Relaxed structures from a DFT study of interstitial H near the interface of HfO2/SiO2 on Si(110)

They can include metastable forms and reference structures, such as a clean host or a free molecule. Learned potentials proposed many of the starting structures, and made any amorphous part.

A periodic cell (H5Hf34O130Si122, charge +1), relaxed in r2SCAN:
291
Lattice="10.8885 0 0 0 11.549 0 -0.6497 0.8591 35.8661" pbc="T T T"
Si 2.393 5.85 0.152
Si 8.011 5.998 0.243
Si 6.7 7.972 0.238
Si 2.537 9.865 0.236
Si 6.752 3.959 0.319
Si 1.176 7.909 0.303
Si 7.895 10.032 0.322
Si 2.576 2.134 0.447
Si 1.222 0.226 0.542
Si 6.49 0.371 0.51
Si 8.092 2.047 0.497
Si 1.096 3.939 0.515
Si 3.919 5.963 2.062
Si 9.326 5.979 2.247
Si 5.297 7.908 2.164
Si 3.879 9.802 2.21
Si 5.348 4.07 2.251
Si 10.715 7.914 2.266
Si 9.321 9.85 2.253
Si 5.173 0.207 2.389
Si 10.754 0.17 2.433
Si 9.426 2.099 2.4
Si 3.925 2.182 2.354
Si 10.684 4.055 2.424
Si 2.582 5.989 4.093
Si 6.609 7.895 4.142
Si 6.632 0.188 4.231
Si 7.976 2.121 4.242
Si 2.535 2.161 4.246
Si 6.654 4.074 4.207
Si 8.001 5.998 4.188
Si 1.18 7.894 4.193
Si 2.558 9.797 4.184
Si 7.985 9.81 4.195
Si 1.238 0.189 4.286
Si 1.198 4.091 4.285
Si 5.271 0.203 6.14
Si 10.714 0.198 6.144
Si 3.926 2.141 6.136
Si 5.277 4.067 6.116
Si 3.906 5.984 6.072
Si 9.352 5.993 6.122
Si 5.271 7.897 6.078
Si 10.732 7.899 6.136
Si 3.925 9.818 6.115
Si 9.351 9.816 6.13
Si 9.359 2.134 6.163
Si 10.715 4.072 6.2
Si 1.215 0.202 8.018
Si 6.631 4.059 8.044
Si 2.567 5.972 8.041
Si 7.981 5.992 8.029
Si 6.603 7.898 8.009
Si 6.622 0.211 8.063
Si 2.568 2.135 8.056
Si 7.991 2.136 8.093
Si 1.203 4.055 8.122
Si 1.219 7.912 8.052
Si 2.575 9.831 8.058
Si 7.967 9.817 8.052
Si 9.402 6.004 9.899
Si 5.244 7.901 9.935
Si 10.685 11.739 9.859
Si 3.889 2.141 10.008
Si 9.386 2.133 10.01
Si 5.3 4.034 9.99
Si 3.917 5.943 9.997
Si -0.152 7.928 9.958
Si 3.904 9.839 10.027
Si 9.341 9.827 9.967
Si 5.271 11.759 9.991
Si -0.175 4.079 10.05
Si 1.103 11.735 11.747
Si 2.346 2.173 11.823
Si 6.839 4.038 11.803
Si 8.088 6.005 11.803
Si 6.716 7.892 11.751
Si 2.501 5.948 11.925
Si 1.223 7.89 11.873
Si 6.674 11.774 11.877
Si 8.103 2.074 11.994
Si 8.055 9.832 11.956
Si 2.515 9.855 11.969
Si 1.004 4.068 12.115
Si 5.332 4.095 13.514
Si 5.153 0.441 13.632
Si 3.806 2.321 13.568
Si 4.099 6.059 13.645
Si 5.414 8.06 13.652
Si -0.128 11.732 13.711
Si 9.273 6.006 13.815
Si -0.061 7.774 13.804
Si 4.077 9.936 13.761
Si 9.514 9.693 13.872
Si 9.214 1.907 14.13
Si 10.438 4.003 14.155
O 1.249 0.359 14.666
H 5.804 0.749 14.91
H 8.284 6.225 14.909
O 6.374 8.33 14.947
O 3.26 2.748 15.123
O 5.581 4.011 15.204
O 0.889 7.729 15.205
O 3.453 5.463 15.283
O 8.767 9.332 15.306
O 8.22 1.491 15.405
O 3.848 9.66 15.382
O 0.299 4.276 15.643
H 2.645 5.838 15.67
Si 4.108 3.912 15.885
Si 7.279 9.229 15.944
O 6.839 10.79 16.089
Si 1.266 11.537 16.23
O 0.461 10.133 16.307
Si 7.603 0.582 16.632
Si 0.927 8.611 16.567
Si 3.448 9.896 16.914
O 2.709 11.341 16.92
O 0.501 1.117 17.03
Si -0.12 4.514 17.188
O 2.417 8.657 17.207
O 9.409 5.388 17.343
O 3.992 3.922 17.447
O 7.174 8.488 17.354
O 6.511 1.41 17.527
O 8.781 11.647 17.633
O -0.081 8.047 17.663
O 10.443 3.17 18.009
O 1.083 5.288 17.959
O 4.533 9.915 18.109
Si 0.483 1.922 18.411
O 7.049 5.887 18.622
Si 8.638 5.756 18.7
O 1.942 2.303 19.016
Si 6.504 1.8 19.117
O 8.983 7.329 19.16
Hf 6.852 7.936 19.198
Si 10.473 8.018 19.228
O 7.299 3.168 19.328
Hf 3.645 3.713 19.412
Hf 9.112 11.141 19.504
O -0.122 1.024 19.649
Si 1.261 5.568 19.583
O 4.776 7.901 19.669
Si 4.232 9.479 19.671
O 4.998 2.058 19.757
O 2.845 5.587 19.821
O 7.717 9.625 19.879
O 7.253 0.612 19.974
O 0.606 7.011 19.959
O 10.38 9.458 19.956
O 8.997 4.979 20.074
O 2.736 9.807 20.129
O 0.58 4.387 20.439
O 5.026 4.783 20.516
Hf 7.005 4.546 20.73
O 5.239 10.116 20.759
O 6.72 6.717 21.008
Hf 1.613 1.446 21.087
O 2.994 2.96 21.162
Hf 4.508 6.649 21.446
O 9.037 11.296 21.536
Hf 6.919 10.763 21.627
O 3.187 12.028 21.797
Hf 10.108 4.654 21.912
Hf 4.596 2.104 22.018
O 3.099 7.968 22.017
O 0.73 11.196 21.987
O 6.399 3.056 22.055
O 9.564 7.444 22.076
Hf 10.008 9.435 22.231
Hf 2.502 9.993 22.152
O 8.092 5.023 22.524
O 7.81 9.203 22.59
O 5.663 12.007 22.635
O 9.456 2.871 22.671
O 1.023 2.161 22.829
O 3.411 5.574 22.798
Hf 7.757 7.123 22.813
O 0.957 8.78 22.947
O 0.535 5.539 22.975
O 5.624 7.407 23.102
Hf 10.143 0.881 23.24
Hf 1.788 6.974 23.459
O 3.762 2.893 23.735
Hf 7.59 2.915 23.75
O 3.798 10.018 23.764
O 8.24 0.981 23.889
O 9.798 10.488 23.89
O 5.989 4.689 24.438
Hf 4.022 4.844 24.549
Hf 4.897 8.492 24.634
O 6.308 10.122 24.619
Hf 4.986 11.674 24.595
O 8.35 6.739 24.749
O 6.053 1.882 24.786
Hf 1.915 2.295 24.758
O 3.348 7.122 24.827
O 0.193 1.148 25.014
O 3.143 0.767 25.263
O 2.085 4.28 25.276
O 0.696 6.805 25.351
Hf 8.292 10.529 25.419
O 7.97 3.523 25.643
Hf 7.162 5.45 26.014
O 5.873 7.083 25.999
O 9.747 9.223 26.009
Hf 9.813 7.341 26.122
O 8.877 12.027 26.489
O 4.531 9.244 26.606
O 5.3 11.811 26.645
Hf 6.452 2.347 26.738
O 3.894 5.421 26.653
Hf 1.749 5.68 26.818
O 1.604 2.044 26.889
O 7.385 9.802 27.067
Hf -0.098 12.064 27.055
O 4.404 2.569 27.171
O 8.588 6.143 27.328
Hf 3.266 0.793 27.419
O 6.233 4.283 27.393
O 1.747 10.839 27.381
Hf 4.471 7.341 27.47
O 0.145 4.655 27.566
O 2.461 7.554 27.605
Hf 5.755 10.201 27.937
O -0.097 7.394 27.976
Hf 1.126 9.042 28.262
Hf 4.401 4.176 28.418
O -0.423 1.746 28.494
O 6.803 1.687 28.534
O 2.462 4.555 28.478
O -0.506 10.443 28.464
Hf 1.041 3.04 28.708
O 5.373 8.498 28.949
Hf 9.775 5.665 28.979
O 4.905 6.054 29.033
O 4.309 11.436 29.017
O 2.644 1.83 29.26
O 8.014 11.302 29.609
O 8.255 4.621 29.73
Si 9.473 10.624 29.805
Si 7.305 1.169 29.966
O 0.195 4.337 30.132
O 1.73 8.972 30.076
O 4.691 3.289 30.304
O 9.128 9.153 30.274
Hf 4.11 1.137 30.597
O 8.349 2.188 30.632
O 9.756 6.746 30.638
Hf 5.353 7.202 30.648
O 6.035 0.909 30.926
O -0.515 11.446 30.861
Si 8.172 3.739 31.076
O 7.22 7.486 31.072
Si 8.775 7.89 31.192
O 3.987 8.395 31.371
Si 2.392 8.474 31.487
O 0.416 2.289 31.609
Si 0.052 3.878 31.7
Si 5.188 4.034 31.708
O 4.81 5.579 31.716
O 6.786 3.895 31.884
O 1.799 7.017 31.877
Si -0.243 0.874 32.102
O 9.392 4.076 32.114
O 3.277 11.755 32.108
O 1.106 4.636 32.661
O 9.021 8.361 32.722
O 1.985 9.482 32.674
O 4.417 3.073 32.794
O 9.267 1.106 32.911
Si 2.263 11.008 33.124
O 0.837 11.759 33.088
Si 1.29 6.182 33.154
O -0.176 6.624 33.644
Si 9.587 7.689 34.056
Si 4.341 3.043 34.424
O 2.276 6.403 34.448
Si 8.955 1.152 34.485
O 2.74 10.945 34.687
O 8.416 6.898 34.846
O 8.129 2.491 34.901
O 2.797 3.059 34.902
O 5.102 4.397 34.924
H 5.138 8.809 34.92
O 8.18 11.328 34.89
O 5.021 1.678 34.991
O -0.633 8.838 34.983
O -0.514 1.27 35.212
H -0.507 4.623 35.249

A periodic cell (H5Hf34O130Si122, charge +1), relaxed in r2SCAN:
291
Lattice="10.8885 0 0 0 11.549 0 -0.6497 0.8591 35.8661" pbc="T T T"
Si 2.401 5.853 0.155
Si 6.708 7.975 0.245
Si 2.544 9.869 0.242
Si 6.761 3.961 0.324
Si 8.019 6.001 0.252
Si 1.185 7.912 0.308
Si 7.904 10.034 0.323
Si 1.228 0.229 0.547
Si 6.498 0.375 0.511
Si 8.101 2.049 0.503
Si 2.582 2.137 0.453
Si 1.104 3.944 0.524
Si 3.929 5.963 2.066
Si 5.306 7.909 2.171
Si 3.89 9.804 2.214
Si 5.359 4.07 2.256
Si 9.335 5.98 2.256
Si 10.725 7.915 2.271
Si 9.329 9.852 2.255
Si 5.183 0.209 2.391
Si 10.762 0.172 2.439
Si 9.434 2.101 2.408
Si 3.934 2.183 2.359
Si 10.693 4.057 2.435
Si 2.593 5.988 4.098
Si 6.642 0.189 4.233
Si 6.663 4.073 4.214
Si 8.011 5.997 4.199
Si 1.192 7.893 4.196
Si 6.619 7.894 4.15
Si 2.57 9.797 4.189
Si 7.995 9.81 4.198
Si 1.249 0.19 4.292
Si 7.988 2.121 4.255
Si 2.545 2.162 4.251
Si 1.208 4.091 4.297
Si 5.282 0.205 6.142
Si 3.934 2.14 6.143
Si 5.288 4.065 6.123
Si 3.916 5.981 6.077
Si 9.364 5.991 6.133
Si 5.28 7.894 6.087
Si 10.745 7.897 6.138
Si 3.937 9.819 6.121
Si 9.366 9.816 6.129
Si 10.728 0.198 6.153
Si 9.372 2.133 6.179
Si 10.727 4.071 6.217
Si 1.223 0.197 8.033
Si 2.582 5.968 8.05
Si 7.993 5.988 8.041
Si 6.621 7.899 8.013
Si 7.979 9.818 8.046
Si 6.638 0.214 8.061
Si 2.576 2.133 8.065
Si 8.012 2.138 8.116
Si 1.213 4.053 8.145
Si 6.644 4.054 8.051
Si 1.233 7.907 8.051
Si 2.588 9.828 8.063
Si 9.415 6.007 9.916
Si 5.269 7.899 9.938
Si 10.684 11.729 9.872
Si 3.902 2.14 10.01
Si 5.323 4.032 10
Si 3.949 5.95 9.993
Si -0.14 7.93 9.953
Si 3.921 9.834 10.027
Si 9.34 9.814 9.965
Si 5.281 11.756 9.98
Si 9.397 2.127 10.053
Si -0.166 4.083 10.084
Si 2.363 2.161 11.831
Si 6.856 4.02 11.824
Si 8.099 5.994 11.82
Si 6.68 7.854 11.801
Si 1.103 11.733 11.758
Si 2.575 6.001 11.928
Si 1.245 7.909 11.855
Si 8.029 9.795 11.937
Si 6.681 11.752 11.861
Si 8.106 2.049 12.036
Si 2.536 9.866 11.967
Si 1.122 4.135 12.099
Si 5.327 4.08 13.502
Si 5.166 0.387 13.609
Si 3.836 2.272 13.558
Si 5.345 7.948 13.704
Si -0.117 11.636 13.726
Si 4.001 5.963 13.793
Si 9.288 6.136 13.833
Si -0.032 7.851 13.786
Si 9.464 9.679 13.848
Si 4.093 9.891 13.764
Si 9.15 1.7 14.198
Si -0.194 4.353 14.174
O 9.932 3.045 14.737
O 1.248 11.738 14.7
H 5.821 0.691 14.882
H 8.347 6.279 14.975
O 6.332 8.225 14.985
O 3.266 2.674 15.095
O 5.587 3.957 15.178
O 0.89 7.78 15.193
O 3.315 5.334 15.253
O 8.693 9.349 15.275
O 8.119 1.266 15.39
O 3.863 9.703 15.395
H 1.595 5.115 15.67
Si 4.073 3.922 15.813
O 0.661 4.764 15.794
Si 7.229 9.155 15.949
O 6.704 10.678 16.168
Si 1.239 11.451 16.28
O 0.41 10.07 16.462
Si 0.964 8.562 16.607
Si 7.515 0.449 16.672
Si 3.473 9.885 16.932
O 0.457 1.059 17.015
O 2.68 11.3 16.984
O 2.465 8.627 17.208
O 9.414 5.409 17.343
O 4.032 3.812 17.387
Si -0.003 4.712 17.446
O 7.207 8.414 17.362
O 6.488 1.344 17.567
O 8.725 11.53 17.641
O 0.042 7.866 17.712
O 10.541 3.193 17.829
O 4.56 9.903 18.13
Si 0.498 1.925 18.352
O 7.019 5.89 18.645
Si 8.607 5.771 18.693
O 1.958 2.292 18.958
Si 6.507 1.779 19.141
O 8.967 7.339 19.15
Hf 6.842 7.963 19.216
O 7.248 3.185 19.316
Hf 3.678 3.685 19.324
Si 10.492 7.941 19.262
O 2.643 5.398 19.389
Si 1.059 5.367 19.468
Hf 9.15 11.111 19.502
O -0.144 1.078 19.613
O 4.762 7.902 19.704
Si 4.242 9.488 19.693
O 5.008 2.012 19.795
O 10.425 9.405 19.948
O 7.736 9.627 19.905
O 7.305 0.629 20.005
O 0.51 6.826 20.01
O 8.975 4.98 20.06
O 2.747 9.83 20.141
O 0.517 4.196 20.46
O 4.958 4.893 20.467
Hf 6.949 4.584 20.7
O 5.269 10.117 20.77
O 6.738 6.764 21.025
Hf 1.58 1.527 21.066
O 2.99 2.995 21.118
Hf 4.571 6.73 21.525
O 9.064 11.286 21.533
Hf 6.94 10.799 21.651
O 3.144 0.524 21.792
Hf 10.075 4.656 21.919
Hf 4.563 2.119 21.999
O 6.348 3.111 22.045
O 3.12 8.007 22.033
O 0.714 11.231 21.976
O 9.574 7.466 22.095
Hf 2.488 10.044 22.151
Hf 10.014 9.459 22.251
O 8.06 5.042 22.5
O 7.828 9.237 22.638
O 5.637 12.027 22.625
O 9.428 2.895 22.703
O 1.001 2.197 22.829
O 3.412 5.602 22.778
Hf 7.779 7.142 22.83
O 0.537 5.543 22.943
O 0.964 8.803 22.941
O 5.654 7.441 23.145
Hf 10.132 0.903 23.239
Hf 1.777 6.987 23.443
O 3.734 2.92 23.728
Hf 7.55 2.929 23.737
O 8.193 0.972 23.824
O 3.771 10.048 23.774
O 9.825 10.521 23.91
O 5.967 4.707 24.443
Hf 4.002 4.862 24.542
O 6.275 10.146 24.618
Hf 4.957 11.702 24.587
Hf 4.867 8.528 24.659
O 6.032 1.899 24.786
Hf 1.895 2.325 24.753
O 8.353 6.7 24.75
O 3.337 7.13 24.818
O 0.171 1.188 25.013
O 3.117 0.793 25.257
O 2.071 4.306 25.277
O 0.693 6.816 25.335
Hf 8.265 10.536 25.395
O 7.946 3.527 25.631
Hf 7.143 5.455 26.022
O 5.868 7.104 26.01
O 9.677 9.194 25.978
Hf 9.804 7.324 26.12
O 8.865 12.039 26.453
O 4.512 9.257 26.615
O 5.264 11.822 26.639
Hf 6.436 2.352 26.739
O 3.889 5.436 26.655
Hf 1.742 5.703 26.82
O 1.59 2.065 26.887
Hf -0.119 12.085 27.045
O 7.361 9.851 27.063
O 4.392 2.582 27.176
O 8.572 6.149 27.337
Hf 3.245 0.81 27.416
O 6.228 4.283 27.407
O 1.729 10.854 27.374
Hf 4.471 7.352 27.482
O 0.135 4.678 27.562
O 2.458 7.573 27.606
Hf 5.738 10.228 27.946
O -0.1 7.406 27.969
Hf 1.119 9.056 28.265
Hf 4.388 4.188 28.422
O 10.364 10.455 28.447
O 6.797 1.657 28.52
O -0.446 1.768 28.481
O 2.449 4.572 28.478
Hf 1.027 3.055 28.702
Hf 9.764 5.675 28.984
O 4.901 6.065 29.04
O 5.375 8.514 28.951
O 4.286 11.452 29.018
O 2.628 1.849 29.26
O 8.005 11.295 29.63
O 8.247 4.628 29.734
Si 9.473 10.632 29.802
Si 7.295 1.167 29.966
O 0.185 4.347 30.131
O 1.723 8.984 30.078
O 4.682 3.304 30.306
O 9.157 9.157 30.278
Hf 4.095 1.153 30.599
O 8.337 2.192 30.624
O 9.752 6.75 30.645
Hf 5.355 7.216 30.653
O -0.51 11.463 30.846
O 6.02 0.919 30.92
Si 8.166 3.742 31.076
O 7.223 7.511 31.069
Si 8.78 7.902 31.198
O 3.984 8.405 31.366
Si 2.389 8.483 31.488
O 0.416 2.298 31.605
Si 0.048 3.885 31.699
Si 5.185 4.045 31.713
O 4.816 5.591 31.722
O 6.782 3.897 31.887
O 1.798 7.024 31.877
Si -0.242 0.882 32.098
O 9.388 4.076 32.114
O 3.273 11.764 32.108
O 1.104 4.643 32.657
O 9.022 8.369 32.729
O 1.985 9.488 32.677
O 4.413 3.083 32.797
O 9.269 1.112 32.91
Si 2.261 11.015 33.126
O 0.835 11.763 33.082
Si 1.29 6.188 33.154
O -0.176 6.629 33.644
Si 9.591 7.695 34.061
Si 4.347 3.049 34.429
O 2.277 6.406 34.447
Si 8.963 1.154 34.487
O 2.739 10.954 34.688
O 8.142 2.494 34.907
O 2.803 3.064 34.908
O 5.111 4.402 34.927
O 8.422 6.904 34.853
H 5.146 8.809 34.927
O 8.187 11.33 34.889
O 5.029 1.683 34.99
O -0.624 8.843 34.986
O -0.504 1.266 35.21
H -0.501 4.628 35.26

A periodic cell (H5Hf34O130Si122, charge -1), relaxed in r2SCAN:
291
Lattice="10.8885 0 0 0 11.549 0 -0.6497 0.8591 35.8661" pbc="T T T"
Si 2.404 5.851 0.156
Si 6.709 7.969 0.242
Si 2.543 9.862 0.243
Si 6.755 3.954 0.322
Si 8.018 5.993 0.253
Si 1.18 7.906 0.309
Si 7.906 10.028 0.323
Si 2.584 2.131 0.45
Si 1.227 0.224 0.545
Si 6.496 0.366 0.505
Si 8.098 2.043 0.5
Si 1.107 3.938 0.515
Si 3.925 5.96 2.06
Si 5.354 4.066 2.249
Si 5.304 7.905 2.166
Si 3.885 9.798 2.213
Si 9.333 5.974 2.251
Si 10.722 7.911 2.269
Si 9.328 9.848 2.252
Si 5.18 0.204 2.382
Si 10.762 0.168 2.435
Si 9.431 2.095 2.4
Si 3.93 2.178 2.356
Si 10.693 4.051 2.423
Si 2.591 5.983 4.091
Si 6.614 7.891 4.147
Si 6.638 0.183 4.225
Si 7.984 2.117 4.245
Si 6.658 4.07 4.207
Si 8.007 5.994 4.192
Si 1.187 7.888 4.197
Si 2.566 9.791 4.189
Si 7.993 9.805 4.194
Si 1.246 0.184 4.29
Si 2.543 2.157 4.252
Si 1.204 4.087 4.287
Si 5.278 0.199 6.132
Si 3.933 2.137 6.145
Si 5.287 4.064 6.12
Si 3.912 5.979 6.07
Si 9.357 5.988 6.125
Si 5.28 7.891 6.086
Si 10.741 7.893 6.142
Si 3.931 9.812 6.121
Si 9.358 9.81 6.129
Si 10.723 0.192 6.15
Si 9.367 2.128 6.167
Si 10.723 4.068 6.205
Si 1.223 0.201 8.026
Si 2.583 5.965 8.043
Si 7.991 5.986 8.035
Si 6.609 7.892 8.022
Si 6.63 0.207 8.051
Si 2.573 2.135 8.065
Si 8.002 2.133 8.097
Si 1.21 4.053 8.126
Si 6.639 4.052 8.05
Si 1.227 7.901 8.059
Si 2.58 9.824 8.064
Si 7.976 9.812 8.051
Si 9.421 5.997 9.9
Si 5.249 7.88 9.947
Si 10.695 11.747 9.87
Si 3.884 2.145 10.022
Si 9.393 2.143 10.022
Si 5.305 4.03 9.987
Si 3.914 5.925 10
Si -0.129 7.922 9.978
Si 3.911 9.823 10.031
Si 9.364 9.825 9.957
Si 5.259 11.759 9.961
Si -0.152 4.077 10.066
Si 1.134 11.737 11.747
Si 6.769 4.051 11.847
Si 8.07 5.981 11.774
Si 6.716 7.881 11.769
Si 6.679 11.783 11.819
Si 2.373 2.176 11.871
Si 1.266 7.848 11.878
Si 8.024 9.834 11.898
Si 8.074 2.099 11.984
Si 2.618 5.95 11.98
Si 2.527 9.841 11.979
Si 1.06 4.101 12.112
Si 5.173 0.456 13.565
Si 3.872 2.367 13.597
Si 5.27 4.26 13.586
Si 5.384 7.967 13.651
Si 4.153 9.928 13.72
Si -0.141 11.708 13.685
Si 9.264 5.99 13.777
Si -0.113 7.79 13.755
Si 9.467 9.699 13.795
Si 9.222 1.906 14.103
Si 10.453 4.002 14.137
Si 3.805 6.199 14.071
H 2.767 7.217 14.48
O 1.213 11.813 14.68
H 5.927 0.703 14.798
H 8.275 6.206 14.874
O 6.371 8.333 14.94
O 3.362 2.647 15.184
O 5.681 3.903 15.209
O 0.657 7.849 15.233
O 8.756 9.37 15.263
O 8.26 1.479 15.414
O 3.924 9.768 15.363
O 3.506 5.319 15.509
O 0.248 4.234 15.662
Si 4.184 3.893 15.909
Si 7.275 9.233 15.907
O 6.84 10.788 16.133
Si 1.234 11.55 16.259
O 0.374 10.198 16.492
Si 7.613 0.587 16.623
Si 0.87 8.659 16.59
Si 3.442 9.92 16.866
O 2.68 11.353 16.943
O 0.518 1.209 16.999
O 2.4 8.693 17.126
Si -0.12 4.514 17.195
O 7.208 8.489 17.338
O 9.42 5.411 17.366
O 6.529 1.413 17.537
O 4.186 3.724 17.507
O -0.035 8.024 17.743
O 8.786 11.662 17.654
O 1.075 5.253 18.015
O 10.415 3.194 18.065
O 4.512 9.908 18.092
Si 0.475 1.948 18.407
Si 8.651 5.759 18.719
O 7.059 5.879 18.651
O 1.933 2.323 19.034
Si 6.512 1.798 19.115
O 8.979 7.332 19.199
Hf 6.854 7.938 19.154
Si 10.483 7.998 19.284
O 7.304 3.164 19.356
Hf 3.652 3.698 19.371
Hf 9.13 11.139 19.495
O -0.105 1.014 19.642
Si 1.261 5.541 19.618
Si 4.215 9.476 19.641
O 4.773 7.9 19.665
O 5.014 2.032 19.797
O 2.851 5.581 19.85
O 7.712 9.622 19.878
O 7.272 0.613 19.979
O 0.584 6.968 20.038
O 10.38 9.441 20.014
O 9.006 4.983 20.1
O 2.719 9.785 20.125
O 0.597 4.36 20.5
O 5.026 4.768 20.528
Hf 7.003 4.55 20.735
O 5.215 10.127 20.735
O 6.699 6.717 21.019
Hf 1.617 1.464 21.078
O 3.004 2.945 21.17
Hf 4.491 6.632 21.406
O 9.035 11.294 21.546
Hf 6.909 10.751 21.585
O 3.18 12.019 21.793
Hf 10.105 4.661 21.929
Hf 4.606 2.088 21.984
O 3.088 7.959 22.022
O 0.725 11.201 22
O 6.4 3.053 22.073
O 9.548 7.443 22.105
Hf 2.489 9.992 22.135
Hf 9.991 9.432 22.241
O 8.08 5.022 22.544
O 7.79 9.209 22.599
O 5.669 11.992 22.634
O 9.452 2.871 22.685
O 1.018 2.161 22.837
O 3.4 5.574 22.803
Hf 7.73 7.124 22.81
O 0.52 5.548 23.011
O 0.947 8.783 22.954
O 5.602 7.401 23.108
Hf 10.14 0.877 23.23
Hf 1.786 6.981 23.454
O 3.759 2.884 23.739
Hf 7.59 2.913 23.752
O 3.79 10.019 23.757
O 8.243 0.983 23.913
O 9.791 10.492 23.905
O 5.98 4.688 24.449
Hf 4.012 4.82 24.53
Hf 4.876 8.49 24.62
O 6.29 10.122 24.643
Hf 4.976 11.672 24.581
Hf 1.91 2.289 24.744
O 6.05 1.877 24.794
O 8.331 6.741 24.759
O 3.325 7.131 24.844
O 0.189 1.142 25.016
O 3.132 0.76 25.264
O 2.074 4.273 25.273
O 0.68 6.811 25.369
Hf 8.28 10.546 25.411
O 7.96 3.524 25.654
Hf 7.148 5.453 26.012
O 5.863 7.088 26.006
O 9.723 9.227 26.015
Hf 9.793 7.345 26.124
O 8.869 12.033 26.499
O 3.888 5.415 26.648
O 4.506 9.242 26.607
O 5.277 11.811 26.644
Hf 6.447 2.348 26.737
Hf 1.745 5.675 26.8
O 1.599 2.047 26.89
O 7.376 9.824 27.077
Hf -0.107 12.068 27.05
O 4.397 2.568 27.175
O 8.576 6.142 27.334
Hf 3.257 0.794 27.413
O 6.227 4.281 27.402
O 1.738 10.839 27.379
Hf 4.454 7.34 27.46
O 0.138 4.665 27.565
O 2.441 7.547 27.609
Hf 5.733 10.202 27.923
O -0.13 7.414 27.992
Hf 1.115 9.041 28.259
Hf 4.393 4.179 28.413
O 6.802 1.671 28.529
O -0.431 1.753 28.491
O 2.453 4.558 28.476
O -0.51 10.449 28.466
Hf 1.036 3.042 28.703
O 5.357 8.498 28.943
Hf 9.77 5.674 28.976
O 4.894 6.058 29.029
O 4.3 11.439 29.02
O 2.634 1.834 29.266
O 8.02 11.302 29.632
O 8.249 4.628 29.731
Si 9.48 10.63 29.812
Si 7.302 1.169 29.967
O 0.189 4.341 30.129
O 1.728 8.975 30.071
O 4.689 3.294 30.3
O 9.149 9.158 30.289
Hf 4.104 1.142 30.596
O 8.342 2.195 30.628
O 9.746 6.744 30.646
Hf 5.348 7.208 30.639
O 6.031 0.914 30.925
O -0.5 11.455 30.859
Si 8.169 3.745 31.074
O 7.216 7.504 31.057
Si 8.773 7.894 31.197
O 3.984 8.398 31.369
Si 2.388 8.478 31.483
O 0.416 2.297 31.609
Si 0.05 3.884 31.697
Si 5.185 4.037 31.707
O 4.811 5.583 31.71
O 6.783 3.9 31.883
O 1.798 7.019 31.868
Si -0.237 0.88 32.105
O 9.39 4.079 32.112
O 3.28 11.751 32.105
O 1.108 4.641 32.652
O 9.005 8.359 32.73
O 1.98 9.486 32.667
O 4.413 3.074 32.788
O 9.271 1.107 32.909
Si 2.267 11.008 33.128
O 0.846 11.766 33.085
Si 1.288 6.188 33.151
O -0.183 6.626 33.623
Si 9.585 7.687 34.061
Si 4.35 3.04 34.423
O 2.274 6.412 34.438
Si 8.961 1.15 34.488
O 2.745 10.94 34.685
O 8.421 6.89 34.848
O 8.137 2.491 34.897
O 2.805 3.054 34.899
O 5.116 4.394 34.911
H 5.158 8.804 34.914
O 8.185 11.325 34.881
O 5.035 1.674 34.974
O -0.623 8.835 34.976
O -0.503 1.263 35.202
H -0.485 4.626 35.238
